DFT results

We ran MACE-MPA-0 (machine-learned potential) on Cu replacing Al (Cu_Al) in Mo3Co3Al2 (R32, No. 155) (on 1 of 8 sublattice sites) and found that its substitutional energy is 1.17 eV.

When Pd replacing Co (Pd_Co) in Co2Al3Si (Fd-3m, No. 227) (on 1 of 8 sublattice sites) is calculated with HSE06, the substitutional energy is -0.10 eV.